First-principles data

DFT-PBE run on Al2 P1 Sb1 (R3m, #160), Ge-on-Sb substitution, 1 in 7 finished: energy of substitution = 0.52 eV
DFT-PBE run on rutile SnO2 (P42/mnm), N substituting for O, 1 in 16 finished: unit-cell parameter a = 4.850 Å, cell parameter along the c axis = 3.250 Å, average nearest-neighbor distance at the 3-coordinate dopant site = 2.132 Å, per-atom volume change ΔV/V_0 = 0.991 %
SevenNet-l3i5 (machine-learned potential) run on Cr1 Ni1 Te2 (Imm2, #44) (remark: without LO-TO splitting) finished: highest optical phonon frequency at Γ = 209 cm^-1
DFT (LDA) run on Se1 Te3 W2 (C2/m, #12), 2D form, 1 layer finished: calculated band-gap energy = 1.22 eV
DFT (r2SCAN) run on H1 Sc1 Te3 Zn2 (P-6m2, #187), (11-20) face, 7.8 Å film finished: E_vac − E_CBM = 4.48 eV
SevenNet-0 (machine-learned potential) run on Al1 As1 In2 P2 (P3m1, #156), (11-20) face, 10.4 Å film finished: specific surface energy = 0.55 J/m2
DFT (LDA) run on Ga1 In1 (Pm-3m, #221), (110) face, 15.0 Å film (remark: doubtful: it includes the strain energy of another functional's geometry) finished: specific surface energy = 0.49 J/m2
optB88-vdW run on Cl4 N4 Sn1 Ti1 Zr2 (Fmm2, #42), neutral antisite Ti on the Zr sublattice, 36-atom cell, from the pure elements (remark: doubtful: it includes the strain energy of another functional's geometry) finished: ΔE_f = 0.60 eV